DFT results

We ran HSE06-D3//r2SCAN+rVV10 on BH3 adsorbed on Si(100)-(2×1), with one H on each dimer atom (coverage 0.85 per nm², intact) (remark: not checked against measurements) and found that its adsorption energy referenced to half a gas-phase B2H6 molecule is 0.16 eV.

We ran PBEsol on HSE06 geometries on a vacancy of Al in θ-Al2O3 in C2/m (charge -2, spin 1/2, on the Al site with 4 O at a mean 1.77 Å, about Cs symmetry, nucleus: Al with 6 O at 1.84 to 1.96 Å, part of the defect, 3.55 Å from the atom with the most spin) (remark: the isotropic part lacks core polarization) and found that its ²⁷Al isotropic hyperfine coupling constant is -1.97 MHz and its ²⁷Al dipolar hyperfine coupling b (A∥ = a_iso + 2b) is 0.34 MHz.

When a Ga atom (bonded to 5 O; 3.68 Å from the defect) at interstitial H (charge -1; as a hydroxyl; nearest metals Ga at 2.5 Å, In at 2.6 Å, Ga at 2.8 Å, In at 3.2 Å and In at 3.3 Å) in amorphous indium-gallium oxide (1:1 In:Ga) is calculated with HSE06 on r2SCAN geometries (remark: such values missed their lab check; a learned potential made the glass; metals trap two of the electrons, and in HSE06 such forms are almost never as stable as charge +1), the gallium-71 quadrupolar coupling C_Q is 17.3 MHz.

We ran HISS on a cobalt-on-silicon substitution in zinc-blende Si0.5Ge0.5 in F-43m (atomically ordered alloy, net magnetization 1 μB/cell (q = 0), 2 μB/cell (q = -1)) (remark: may be a broken-symmetry spin state; such values missed their lab check) and found that its relaxation energy in charge state 0, from the equilibrium geometry of charge state -1 is 0.10 eV, its S (q = 0, from the q = -1 geometry) is 5.4, its effective vibrational energy ħΩ of the charge 0 state along the 0/-1 configuration coordinate is 18 meV, its relaxation energy in charge state -1, from the equilibrium geometry of charge state 0 is 0.12 eV, its S (q = -1, from the q = 0 geometry) is 5.9 and its effective vibrational energy ħΩ of the charge -1 state along the 0/-1 configuration coordinate is 19 meV.